Formula; Space group; Case; Functional; Remark; Result
C20H46N2O2Zn2; P-1; -; LDA; -; reciprocal of the direction-averaged inverse hole effective mass 2.748 m_e
ScHfNO2; I212121; -; LDA; -; reciprocal of the direction-averaged inverse hole effective mass 0.931 m_e
Be2HgZn2Se5; R3m; uniaxially strained by +1.5% along [11-20]; EV93; -; reciprocal of the direction-averaged inverse hole effective mass 0.548 m_e
stillwellite-type PbBPO5; -; -; r²SCAN; -; "reciprocal of the direction-averaged inverse hole effective mass 1.940 m_e; median ħω of optical transitions 10.35 eV"
Si3H12AlN; R3m; -; LDA; doubtful; reciprocal of the direction-averaged inverse hole effective mass 2.061 m_e
BaSr2Cd3O6; C2; -; HSE; doubtful; reciprocal of the direction-averaged inverse hole effective mass 2.587 m_e
Sr3MgFe2O9; P-3m1; -; r²SCAN; -; "reciprocal of the direction-averaged inverse hole effective mass 1.302 m_e; largest on-site spin moment 2.467 μB"
BaFeSO6; P312; -; HSE; -; "reciprocal of the direction-averaged inverse hole effective mass 1.889 m_e; largest on-site spin moment 1.965 μB"
Pb4Zn2S3Se3; C2/m; -; r²SCAN; -; reciprocal of the direction-averaged inverse hole effective mass 0.228 m_e
C8H6I4; P-1; at 4.5 gigapascals; LDA; -; reciprocal of the direction-averaged inverse hole effective mass 0.799 m_e
Mg2CdZnTe4; Cm; uniaxially strained by -1% along [001]; r²SCAN; -; "reciprocal of the direction-averaged inverse hole effective mass 0.396 m_e; total energy per atom referenced to zero strain 0.475 meV per atom; longitudinal stress in uniaxial tension (+) or compression (−) -0.431 GPa"
BaSrCa2Se8; P422; -; GGA-PBEsol; -; reciprocal of the direction-averaged inverse hole effective mass 0.390 m_e
ScSbTe3; Cmc21; -; LDA; doubtful; reciprocal of the direction-averaged inverse hole effective mass 0.284 m_e
InAl4BAs6; Cm; -; r²SCAN; -; "reciprocal of the direction-averaged inverse hole effective mass 0.212 m_e; median ħω of optical transitions 4.636 eV"
SnBrCl; Cmmm; -; rev-vdW-DF2; -; reciprocal of the direction-averaged inverse hole effective mass 0.788 m_e
Ga2Al3BAs6; Cm; biaxial ε∥ = -1.2%, (010) plane; GGA-PBEsol; -; "reciprocal of the direction-averaged inverse hole effective mass 0.208 m_e; total energy per atom referenced to zero strain 3.354 meV per atom; avg. in-plane stress (+ = tension) -2.077 GPa"